First-principles data

crystal & space group & case & theory & result \\
\hline
C5H5BO4 & P21/c & +2.4% biaxial strain in the (001) plane & evGW0@r2SCAN & calculated band gap 5.8 eV \\
Hg₄PbTe₅ & No. 166 & - & PBEsol & volume 28 Å³/atom \\